With r2SCAN+rVV10, we obtain for LaCoNiGa5 in No. 44 a formation energy from the elements of -0.51 eV/atom. With DFT-PBEsol, we obtain for Ba4Sr2N3H3 in No. 12 a formation energy from the elements of -0.65 eV/atom. With DFT-PBEsol, we obtain for Ba4Cd2AsP3 in No. 8 a formation energy from the elements of -0.86 eV/atom. With MACE-MPA-0 (machine-learned potential), we obtain for TaPd9InGa in No. 139 a formation energy from the elements of -0.49 eV/atom.